Calculated properties

With r2SCAN meta-GGA, we obtain for ScCoC [P42/mmc] an average volume per atom of 13 A^3/atom.